DFT results

With r²SCAN, we obtain for Ba3Sn2 (space group P4_32_12, tetragonal) an average on-site force constant of Ba of 44 N/m and an average on-site force constant of Sn of 59 N/m.
Calculations on Na3GdBr6 (space group P21/c) with r2SCAN+rVV10 yield an average on-site force constant of Na of 25 N/m, an average on-site force constant of Gd of 143 N/m and an average on-site force constant of Br of 50 N/m.
Calculations on Mn2Ge (space group P63/mmc) with r²SCAN yield an average on-site force constant of Mn of 107 N/m and an average on-site force constant of Ge of 121 N/m.
Calculations on LaB2O4F (space group Pbca) with r²SCAN yield an average on-site force constant of La of 191 N/m, an average on-site force constant of B of 656 N/m, an average on-site force constant of O of 404 N/m and an average on-site force constant of F of 75 N/m.
Calculations on Ba2SrIrO6 (space group C2/m, monoclinic) with r²SCAN yield an average on-site force constant of Ba of 75 N/m, an average on-site force constant of Sr of 172 N/m, an average on-site force constant of Ir of 728 N/m and an average on-site force constant of O of 172 N/m.
Calculations on TlIO3 (space group R3m) with r²SCAN yield an average on-site force constant of Tl of 23 N/m, an average on-site force constant of I of 614 N/m and an average on-site force constant of O of 188 N/m.
Calculations on Sr3UO6 (space group P2_1/c, monoclinic) with r²SCAN yield an average on-site force constant of Sr of 118 N/m, an average on-site force constant of U of 666 N/m and an average on-site force constant of O of 141 N/m.
Calculations on CuAlTeS (space group I2_12_12_1, orthorhombic) with r²SCAN yield an average on-site force constant of Cu of 54 N/m, an average on-site force constant of Al of 161 N/m, an average on-site force constant of Te of 151 N/m and an average on-site force constant of S of 138 N/m.
Calculations on Pr2TiO5 (space group Pnma, orthorhombic) with r²SCAN yield an average on-site force constant of Pr of 208 N/m, an average on-site force constant of Ti of 456 N/m and an average on-site force constant of O of 181 N/m.
Calculations on Y4Ti3GeO14 (space group R-3m, rhombohedral) with r²SCAN yield an average on-site force constant of Y of 207 N/m, an average on-site force constant of Ti of 298 N/m, an average on-site force constant of Ge of 383 N/m and an average on-site force constant of O of 206 N/m.
With r2SCAN+U+rVV10, we obtain for Cs2CuMnCl6 (space group P4/nmm) an average on-site force constant of Cs of 36 N/m, an average on-site force constant of Cu of 93 N/m, an average on-site force constant of Mn of 92 N/m and an average on-site force constant of Cl of 56 N/m.
With r2SCAN+U, we obtain for K2Mn(SeO3)2 (space group R-3m) an average on-site force constant of K of 37 N/m, an average on-site force constant of Mn of 122 N/m, an average on-site force constant of Se of 588 N/m and an average on-site force constant of O of 211 N/m.
Calculations on RbAuS (space group Cmcm, orthorhombic) with r2SCAN+rVV10 yield an average on-site force constant of Rb of 31 N/m, an average on-site force constant of Au of 128 N/m and an average on-site force constant of S of 135 N/m.
Calculations on chernovite-(Y) (YAsO4) with r²SCAN yield an average on-site force constant of Y of 230 N/m, an average on-site force constant of As of 805 N/m and an average on-site force constant of O of 269 N/m.
With r2SCAN+U, we obtain for olivine MgNiSiO4 an average on-site force constant of Mg of 188 N/m, an average on-site force constant of Ni of 181 N/m, an average on-site force constant of Si of 729 N/m and an average on-site force constant of O of 295 N/m.
With r²SCAN, we obtain for Bi4O7 (space group P-1) an average on-site force constant of Bi of 245 N/m and an average on-site force constant of O of 139 N/m.